DFT results

Crystal; Symmetry; Theory; Remark; Formation energy per atom [eV per atom]
monoclinic Ag3Cu3Sn2; Pm; DFT-PBEsol; doubtful: it includes the strain energy of another functional's geometry; 0.06
trigonal TiNb2CN2; P3m1; SevenNet-l3i5 (machine-learned potential); -; -1.02
tetragonal SrPbSn2O6; P4/mmm; DFT-PBEsol; doubtful: it includes the strain energy of another functional's geometry; -1.91
ScTaO4; P-4m2; RPBE; doubtful: it includes the strain energy of another functional's geometry; -3.02